With SevenNet-l3i5 (machine-learned potential), we obtain for Sr3Lu2Ag2O5Se2 (I4/mmm) an E_f of -2.4 eV atom⁻¹.
With DFT (r2SCAN), we obtain for Ag2HgSiS4 (I-42m) an E_f of -0.4 eV atom⁻¹.
With MACE-MPA-0 (machine-learned potential), we obtain for the Ta-Co compound TaCo3 (I4/mmm) an E_f of -0.1 eV atom⁻¹.
Calculations on the potassium indium bromide K4InBr5 (I4/m) with SCAN (remark: doubtful: it includes the strain energy of another functional's geometry) yield an E_f of -1.8 eV atom⁻¹.
Calculations on the scandium nickel silicide ScNi2Si (P63/mmc) with DFT (r2SCAN) yield an E_f of -0.8 eV atom⁻¹.
With PET-OMat-S (machine-learned potential), we obtain for MgSbSe2Br (C2/m) an E_f of -0.9 eV atom⁻¹.
With DFT (r2SCAN), we obtain for the Ni-Cu-In compound Ni2CuIn (I4/mmm) an E_f of -0.1 eV atom⁻¹.
With RPA@r²SCAN, we obtain for V2CoSi2 (Immm) an E_f of -0.4 eV atom⁻¹.